First-principles data

formula & case & functional & remark & initial-state Zn 1s core-level binding energy shift relative to the Zn average in the defect-free film [eV] & initial-state Zn 1s core-level binding energy shift relative to the same atom in the defect-free structure [eV] \\
\hline
amorphous InGaZnO4 (cooled at 270 K/ps) & Zn atom (bonded to 4 O; 3.71 Å from the defect) at an O vacancy holding two H (charge 0; as two H on metals; the missing O was bonded to 3 Zn; nearest metals Zn at 1.6 Å, Zn at 2.1 Å, Zn at 2.3 Å, Zn at 3.1 Å and In at 3.7 Å) & r²SCAN & not checked against measurements; a learned potential made the glass; with the core hole its sign may differ & 0.14 & 0.18 \\